Calculated properties

| formula | symmetry | case | measured | theory | remark | result |
|---|---|---|---|---|---|---|
| Bi3InN4 | Pmmm | - | - | LAK | - | DOS near EF (about ±0.2 eV) 0.050 states/eV per atom |
| Heusler MnNi₂Ge | - | - | - | PBEsol | - | DOS near EF (about ±0.2 eV) 0.676 states/eV per atom; Fermi velocity averaged over the Fermi surface 3.986 10⁵ m/s; spin polarization ratio near the Fermi energy -25.76 %; second-order elastic constant C11 186.3 GPa; second-order elastic constant C12 186.1 GPa; second-order elastic constant C44 90.13 GPa |
| CoNiSi₂ | P2₁, no. 4 | -3.6% uniaxial strain along [100], other dimensions held | - | PBE | - | DOS near EF (about ±0.2 eV) 0.381 states/eV per atom |
| Pt2Pd3Ge2Si3 | P3m1 | - | - | r²SCAN | - | DOS near EF (about ±0.2 eV) 0.384 states/eV per atom |
| TiPdSi2 | P21/m | at 6 GPa | - | optB88-vdW | - | DOS near EF (about ±0.2 eV) 0.341 states/eV per atom |
| SnGe₃ | P-4m2, no. 115 | - | - | PBE | doubtful | DOS near EF (about ±0.2 eV) 0.050 states/eV per atom |
| TaNb₂CN₂ | C2, no. 5 | +1.2% biaxial strain in the (100) plane | - | PBEsol | doubtful: the k-mesh, or the interpolation on it, may be too coarse | DOS near EF (about ±0.2 eV) 0.427 states/eV per atom |
| Co7Pd3 | P3m1 | - | - | PBE | - | DOS near EF (about ±0.2 eV) 0.941 states/eV per atom; spin polarization ratio near the Fermi energy -67.45 %; largest on-site spin moment 1.900 μB |
| molybdenum | - | - | shear modulus = 117 GPa (297 K), Young's modulus = 343 GPa (single crystal or bulk), C11 = 460 GPa (single crystal, 293 K, ultrasonic), C12 = 172.4 GPa (single crystal, 298 K, adiabatic) | r²SCAN | - | DOS near EF (about ±0.2 eV) 0.562 states/eV per atom; Fermi velocity averaged over the Fermi surface 8.382 10⁵ m/s; Hill-averaged shear modulus GH 127.6 GPa; polycrystalline Young's modulus (Hill) 331.5 GPa; second-order elastic constant C11 496.6 GPa; second-order elastic constant C12 164.3 GPa |
| HfTaNb2N4 | P2/m | at 7.5 GPa | - | revTPSS | - | DOS near EF (about ±0.2 eV) 0.382 states/eV per atom |
| Ag₂InAl₃ | Fmm2, no. 42 | - | - | PBEsol | - | DOS near EF (about ±0.2 eV) 0.375 states/eV per atom |
| GaPbTe | R-3m, no. 166 | - | - | LDA | - | DOS near EF (about ±0.2 eV) 0.537 states/eV per atom |